First-principles data

- LaCu4P3 [P4/mmm], As substituting for P (4-fold site), 1 in 12: WC (remark: doubtful: it includes the strain energy of another functional's geometry) ΔE_sub 0.3 eV
- perovskite ScLaO3, P dopant on an O site (4-fold site), site fraction 1/24: DFT (LDA) net spin magnetic moment per cell 1 Bohr magnetons, maximum atom-resolved spin moment 0.694 Bohr magnetons
- AgYBaTe3 [Cmcm], Sr dopant on a Ba site, site fraction 1/6: DFT (PBEsol) ΔE_sub 0.4 eV
- RhIrSr2O8 [C2]: PBEsol+DMFT calculated E_gap 0.0 eV
- AlScGe [Cmcm], (010) face, film 19.6 angstroms in thickness: DFT (LDA) (remark: doubtful: it includes the strain energy of another functional's geometry) surface energy σ 1.5 J/m2
- Co2MoTi3 [P4/mmm]: N12 average DOS within approximately ±0.4 eV of the Fermi level 0.961 states/eV per atom
- NiLuLiGe [F-43m], Mg dopant on a Li site, site fraction 1/8: SOGGA calculated gap between the highest occupied and lowest unoccupied levels 0.000 eV
- Zn4BeSe3Te2 [Imm2], (100) face, film 6.1 angstroms in thickness: DFT (r2SCAN) ionization potential (IP) 5.5 eV
- MoY3O6 [R-3]: OFR2 maximum atom-resolved spin moment 0.001 Bohr magnetons
- CuNi3Fe2 [P4/mmm], (101) face, film 12.1 angstroms in thickness: r²SCAN+rVV10 net magnetization 1.3 μB per atom
- Au2MnMg, (110)-cut slab, slab thickness of about 9 Å: DFT (PBEsol) calculated E_gap 0.0 eV
- Zn2Ag2Ba [I4/mmm], Li dopant on a Zn site, site fraction 1/10: PET-OMAD-S (machine-learned potential) ΔE_sub 0.2 eV
- TaZrHfSe6, neutral Ta antisite on the Hf site in a sheet, 36-site supercell, all Δμ = 0 relative to the elemental phases: hybrid DFT (HSE06) (remark: doubtful: it includes the strain energy of another functional's geometry) formation energy E_f 1.8 eV
- wurtzite ZnSe, B dopant on a Zn site, site fraction 1/18: hybrid DFT (HSE06) calculated largest gap near EF 2.279 eV, calculated gap between the highest occupied and lowest unoccupied levels 0.000 eV; vs lab value: undoped ZnSe (wurtzite, P63mc): band gap 2.8 eV
- Co2NiO4 [I41/amd], Au dopant on a Ni site, site fraction 1/4: DFT (PBEsol) average DOS within approximately ±0.4 eV of the Fermi level 0.634 states/eV per atom, spin polarization P close to the Fermi level -46.79 %, net spin magnetic moment per cell 6.995 Bohr magnetons, maximum atom-resolved spin moment 1.261 Bohr magnetons
- Al2MoTi3 [P-3m1], neutral Mo antisite on the Al site, 54-atom supercell: r²SCAN+SOC average DOS within approximately ±0.4 eV of the Fermi level 0.526 states/eV per atom